First-principles data

We ran PBE on K2CaY2Se5 in R3m, no. 160 (compare: mixture) and found that its V_atom (PBE) is 29.22 Å^3/atom and its PBE formation energy is -1.794 eV/atom.

When Ni6Be3Si2 in R-3m, no. 166 (compare: mixture) is calculated with PBE, the V_atom (PBE) is 9.95 Å^3/atom and the PBE formation energy is -0.480 eV/atom.